compound; symmetry; theory; intralayer electron effective mass [m_0]; m*_DOS (electrons) [m_0]; effective density of states for electrons at T = 300 K [per cm³]; spacing of the two lowest CBs [eV]; hole eff. mass [m_0]; hole effective mass parallel to the layers [m_0]
TlTeF5; Pnma, no. 62; r2SCAN+rVV10; 0.87; 2.3; 8.6e+19; 0.00; 2.8; 2.5